Relaxed structures from a DFT study of a vacancy of Si in HfSiO4 (I41/amd)

They can include metastable forms, forms that only their symmetry keeps from distorting, and reference structures, such as a clean host or a free molecule. Many lattices were held, and may come from another functional. Learned potentials proposed many of the starting structures, and made any amorphous part.

A supercell with the defect (30 Hf, 120 O and 29 Si atoms, charge +2, net moment 2 μB), relaxed in HSE06:
179
Lattice="9.8718 3.2906 8.9562 3.2906 -9.8718 -8.9562 -3.2906 9.8718 -8.9562" pbc="T T T"
O -0.034 0.457 -16.803
Si -0.024 1.649 -15.691
O 1.203 -1.625 -15.269
O 1.203 1.649 -14.623
Hf 3.295 1.641 -14.192
O 3.311 -0.436 -13.781
O -0.021 3.718 -13.104
Si 3.292 -1.646 -12.693
Hf 0.034 1.645 -12.68
O 2.066 -4.943 -12.275
O 2.089 1.625 -12.3
O 4.511 1.644 -12.276
O 4.506 -1.658 -11.613
O 2.083 -1.641 -11.605
Si 3.293 -4.946 -11.206
Si 3.291 1.625 -11.206
Hf -0.05 4.941 -11.218
O 0.038 0.439 -10.771
O 6.599 0.453 -10.789
O 0.035 2.874 -10.78
O 6.57 2.891 -10.805
O 3.291 -6.166 -10.124
O 3.273 -3.742 -10.112
O 3.292 0.423 -10.112
O 3.246 2.846 -10.132
Hf 3.159 4.909 -9.79
Hf 3.297 -1.661 -9.715
Si 0.023 1.659 -9.696
Si 6.581 1.677 -9.714
O 1.227 -1.645 -9.284
O 5.36 -1.644 -9.297
O -1.207 4.938 -9.29
O 1.233 4.937 -9.245
O 5.892 4.933 -9.197
O 5.365 -4.95 -8.631
O 1.236 1.681 -8.608
O 5.355 1.65 -8.648
O 7.777 1.726 -8.61
O -1.213 8.237 -8.62
Hf 3.291 -4.932 -8.219
Si 6.569 -1.632 -8.209
Hf 3.304 1.591 -8.213
Si -0.016 4.935 -8.191
O 3.755 3.838 -7.967
O 3.839 5.945 -8.003
O 3.25 -7.031 -7.848
O 3.278 -2.866 -7.8
O 3.284 -0.438 -7.802
Si 4.94 4.809 -7.236
O 6.565 -2.852 -7.131
O 6.562 -0.415 -7.135
O -0.01 3.729 -7.108
O -0.011 6.148 -7.118
O 6.209 3.742 -6.965
O 6.158 6.094 -6.942
Hf 6.578 -4.928 -6.734
Si 3.281 -1.654 -6.717
Hf 0.006 1.658 -6.706
Hf 6.573 1.675 -6.709
Hf -0.008 8.22 -6.714
O 2.068 -4.955 -6.319
O 4.495 -4.952 -6.315
O 4.499 1.608 -6.327
O 2.093 1.719 -6.318
O 8.654 1.679 -6.309
O 2.1 8.142 -6.34
O 4.502 8.23 -6.322
O 8.637 4.942 -5.66
O 4.492 -1.652 -5.636
O 2.068 -1.641 -5.636
O 8.626 -1.637 -5.628
O 4.582 5 -5.617
O 1.985 4.918 -5.386
Si 3.281 -4.942 -5.232
Hf 6.561 -1.643 -5.229
Si 3.303 1.664 -5.23
Si 9.867 1.66 -5.222
Hf -0.085 4.939 -5.22
Si 3.294 8.199 -5.229
Hf 6.649 4.888 -5.081
O 6.595 -6.155 -4.811
O 6.591 -3.724 -4.812
O -0.005 0.445 -4.784
O 6.59 0.417 -4.813
O 6.658 2.832 -4.751
O -0.057 2.859 -4.783
O -0.035 7.016 -4.816
O 6.626 7.026 -4.8
O 3.266 -3.725 -4.154
O 9.869 -3.726 -4.173
O 3.282 0.441 -4.153
O 3.272 9.433 -4.165
O 9.867 0.442 -4.141
O 3.38 2.861 -4.14
O 9.871 2.87 -4.136
O 3.332 7.019 -4.124
Hf 3.34 4.948 -3.754
Si 6.571 -4.939 -3.744
Hf 3.285 -1.64 -3.735
Hf 9.846 -1.62 -3.732
Si 6.626 1.601 -3.708
Si -0.005 1.654 -3.699
Si 6.574 8.241 -3.727
O 7.786 -1.657 -3.298
O 1.211 -1.643 -3.314
O 5.357 -1.643 -3.319
O 1.233 4.934 -3.318
O 5.413 4.93 -3.282
O 7.844 4.937 -3.26
O 5.33 -4.937 -2.685
O 1.245 1.664 -2.65
O 7.758 -4.94 -2.598
O 5.408 1.618 -2.636
O 7.825 1.601 -2.617
O 5.366 8.24 -2.642
O 7.781 8.253 -2.639
Hf 9.875 -4.937 -2.385
Hf 3.355 1.651 -2.266
Si 6.562 -1.651 -2.231
Hf 9.892 1.648 -2.221
Si 6.615 4.941 -2.193
Hf 3.291 8.225 -2.236
O 3.292 -2.866 -1.826
O 9.851 -2.887 -1.847
O 9.889 -0.45 -1.813
O 3.3 -0.429 -1.827
O 3.309 3.715 -1.831
O 3.3 6.15 -1.829
O 6.531 -2.867 -1.143
O 6.579 -0.444 -1.136
O 6.608 3.721 -1.133
O 6.599 6.162 -1.134
O 6.566 10.325 -1.143
Si 9.863 -1.681 -0.751
Si 3.296 4.933 -0.756
Si 3.292 -1.647 -0.748
Hf 0.179 1.647 -0.745
Hf 6.613 1.65 -0.74
Hf 6.564 8.241 -0.734
O 2.136 1.646 -0.34
O 4.544 1.645 -0.336
O 8.675 1.655 -0.318
O 4.495 8.238 -0.333
O 10.492 -4.919 -0.242
O 4.51 -1.672 0.337
O 8.644 -1.662 0.33
O 4.504 4.937 0.332
O 8.679 4.947 0.338
O 11.055 -1.737 0.361
Hf 6.578 -1.588 0.747
Hf 6.588 4.942 0.745
Hf 6.574 11.52 0.747
Si 3.351 1.646 0.755
Si 9.889 1.665 0.756
O 6.592 0.429 1.164
O 6.594 2.857 1.164
O 6.563 7.023 1.161
O 6.554 9.452 1.16
O 3.32 0.426 1.821
O 9.876 0.441 1.829
O 3.305 2.858 1.826
O 9.894 2.873 1.842
Si 6.591 1.652 2.246
Si 6.537 8.236 2.237
Hf 9.87 -1.581 2.257
O 5.362 4.938 2.629
O 7.799 4.941 2.627
O 5.372 1.642 3.318
O 7.803 1.643 3.324
O 7.744 8.239 3.323
Hf 9.874 1.668 3.749
Si 6.58 4.939 3.687
O 9.858 -0.419 4.14
O 6.587 3.73 4.779
Hf 6.583 1.621 5.217
O 8.656 1.662 5.641
O 8.683 4.932 6.404
Si 9.869 1.657 6.722
O 9.88 2.882 7.795
